Computed values

TiSnSe2Te2 (P2/m); HSE06+D3(BJ); volume 25.4 Å³/atom
K4ThSe4 (C2/m); SCAN (remark: doubtful); hole mass (harmonic mean over directions) 1.533 m_e
Mn2P (I4/mcm); DFT (r2SCAN); energy of formation -0.01 eV/atom
GaAl3P3Bi (R3m); MACE-MPA-0 (machine-learned potential); lowest optical phonon at the zone centre (negative if imaginary) 80.76 cm⁻¹
CH3F2NOS (P-1), at 0.5 GPa; HSE06+BSE; binding energy of the lowest direct exciton 2.900 eV; energy of the lowest bright exciton 4.671 eV; refractive index at 589 nm with excitons 1.576
LaCuAg3Si2 (Amm2); DFT (PBEsol); volume 17.6 Å³/atom
CClN (R3m); RPA@r2SCAN; energy of formation 0.36 eV/atom
PdSiSe3 (C2/m), +1% uniaxial strain along [100]; rev-vdW-DF2; mean electron mass 0.32 m_e
FeAu4PdSb (P4/mmm); hybrid DFT (HSE06) (remark: not the ground state); calculated band gap 0.00 eV
PdNiInSn (P4mm), -3.6% uniaxial strain along [001]; SCAN; calculated band gap 0.00 eV
Li2BaCrO4 (I-42m); AM05+U; hole mass (harmonic mean over directions) 1.805 m_e; largest spin moment on one atom 2.002 μB
FeIr3 (Pm-3m), +1.6% uniaxial strain along [001]; DFT (PBEsol); density of states within about 0.4 eV of the Fermi level 1.102 states/eV per atom; largest spin moment on one atom 2.277 μB; orbital moment of the most magnetic element 0.115 μB; energy relative to the unstrained cell 3.645 meV/atom; uniaxial stress, positive in tension 5.490 GPa